Computed values

## In2NAs in P3m1, trigonal, biaxially strained by +3% in the (10-10) plane
PBEsol results
intrinsic resistivity at 300 K: 59.9 μΩ-cm

## Cu3Ca2Si in R-3m, rhombohedral, lattice fixed to that of Ca2Ir3Si
r²SCAN results
intrinsic resistivity at 300 K: 19.7 μΩ-cm